r2SCAN+rVV10 run on CsTl3I4 (Cmmm) finished: binding energy of the indirect exciton with lattice screening = 0.0691 eV, ground-state exciton binding energy including lattice screening = 0.0691 eV, phonon-screened radius of the lowest exciton = 12.5 Å, energy below which phonons contribute 90% of the ionic screening = 12 meV, relative lowering of the ground-state exciton binding energy by lattice polarization = 48 %, ratio of direct exciton binding energy to highest polar phonon energy = 5.79
r2SCAN run on Zn4BAsO4 (I-4) finished: binding energy of the indirect exciton with lattice screening = 0.0065 eV, ground-state exciton binding energy including lattice screening = 0.0065 eV, phonon-screened radius of the lowest exciton = 53.6 Å, relative lowering of the ground-state exciton binding energy by lattice polarization = 86 %, energy below which phonons contribute 90% of the ionic screening = 108 meV
r2SCAN+rVV10 run on BaTa2S4 (Pmm2) finished: binding energy of the indirect exciton with lattice screening = 0.0223 eV, ground-state exciton binding energy including lattice screening = 0.0223 eV, phonon-screened radius of the lowest exciton = 22.7 Å, relative lowering of the ground-state exciton binding energy by lattice polarization = 28 %, energy below which phonons contribute 90% of the ionic screening = 20 meV